DFT results

Task: estimate the HSE06 result for In6O12Re (R-3, no. 148).
Answer: computed electronic band gap 1.52 eV

Q: What does r²SCAN give for Ir2NaSi2 (I4/mmm, no. 139)?
A: The atomic volume is 16.3 A^3/atom.

Q: What does r²SCAN give for BPd32 (Pm-3m, no. 221) (no spin)?
A: The ΔEf is -0.03 eV/atom.

Task: estimate the r²SCAN result for a (100)-oriented surface of Mo4N3 (I4/mmm, no. 139).
Answer: work function φ 3.99 eV

Task: estimate the r²SCAN result for a (110)-oriented surface of Al2Mo3N (P4_132, no. 213).
Answer: surface energy per unit area 2.02 J/m2

Task: estimate the r²SCAN result for AgCs2S4Ta (Fddd, no. 70).
Answer: ρ_calc 4.25 g/cm^3, decomposition energy (negative if stable) -14 meV/atom and cohesive energy (E_coh) 4.27 eV/atom

Q: What does r2SCANh give for Mg3CdGa8Sn4N16 (I-4m2)?
A: The computed Eg (with SOC) is 1.95 eV, the ρ_calc is 5.91 g/cm^3 and the decomposition energy (negative if stable) is 72 meV/atom.

Q: What does r²SCAN give for CsCl-type MgRh (Pm-3m, no. 221)?
A: The elastic shear modulus is 66 GPa and the Young's modulus is 170 GPa.

Task: estimate the r²SCAN result for a (110)-oriented surface of AlGeZr2 (Amm2, no. 38).
Answer: work function φ 4.26 eV

Task: estimate the r²SCAN result for a (0001)-oriented surface of As2O6Sr (P-31m, no. 162) (on: cation).
Answer: CO adsorption energy at a metal or metalloid cation site -0.42 eV, H2O adsorption energy at a metal or metalloid cation site -1.25 eV and ΔΔE_ads(CO − H2O) at a metal/metalloid ion site 0.83 eV

Q: What does r2SCANh give for Mg2WO5 (Cmcm)?
A: The computed electronic band gap is 3.72 eV.

Q: What does r2SCAN+U give for the (100) surface of Rb2NaFeF6 (Fm-3m)?
A: The surface energy per unit area is 0.51 J/m2.

Task: estimate the r²SCAN result for Ge4Ni3Sc2 (Cmce, no. 64).
Answer: ΔEf -0.60 eV/atom

Task: estimate the r²SCAN result for a neutral N vacancy defect in NU (R-3m, no. 166) (N-rich).
Answer: E_form 4.53 eV

Q: What does r²SCAN give for Ag16Cd7O32Si8Zr (P1, no. 1)?
A: The ρ_calc is 6.31 g/cm^3, the decomposition energy (negative if stable) is 106 meV/atom, the cohesive energy (E_coh) is 4.49 eV/atom and the density of states at the Fermi level is 0.04 per eV per atom.

Q: What does r²SCAN give for MnRh4Ge2 (R-3m)?
A: The elastic shear modulus is 81 GPa and the Young's modulus is 214 GPa.